Calculated properties

methylated amorphous SiO2 with 2.8 Si-CH3/nm² and 1.4 OH/nm² (model of SiOCH), benzaldehyde adsorbed, lateral cell area: 1.45 nm² | rev-vdW-DF2//r2SCAN+rVV10 (remark: not checked against measurements; a lower, reacted state exists; one patch of a glass that a learned potential made; the slab may have a lower form) | molecular adsorption energy (negative if bound): -0.78 eV
non-crystalline Si3N4 with 4.3 surface NH2 and 4.3 surface NH per square nanometer, SiHCl3 adsorbed, lateral cell area: 1.16 nm² | ωB97M-V//r2SCAN+rVV10 (remark: not checked against measurements; includes a surface proton's move; one patch of a glass that a learned potential made; the slab has a lower form) | molecular adsorption energy (negative if bound): -0.95 eV
bare ruthenium(0001), AlCl3 adsorbed on a full inhibitor layer of (dimethylamino)trimethylsilane (bound by SiMe3(NMe2) → SiC5H14N* + ½ H2; 1.9 per nm²), lateral cell area: 1.57 nm² | rev-vdW-DF2//r2SCAN+rVV10 (remark: not checked against measurements; the inhibitors move aside, over an unknown barrier) | molecular adsorption energy (negative if bound): -1.29 eV